Computed values

r2SCAN ΔSCF on r2SCAN+rVV10 geometries predicts that a surface Co atom (bonded to 9 Co, and to O of the adsorbate; 0.1 Å below the adsorbate-free surface's top heavy atom; one of 2 alike) beside intact adsorbed MoOCl4 on bare Co(0001) (coverage 1.19 per nm²) (remark: its lab check passed, but had no case like this; at best metastable, as a reacted form is lower; about the mean of a spin-split line) has a Co 2p3/2 binding energy shift relative to the substrate peak of -0.04 eV, a Co 2p3/2 BE shift from the substrate line (initial-state part only) of -0.07 eV and a final-state contribution to the Co 2p3/2 core-level shift relative to the substrate peak of 0.03 eV.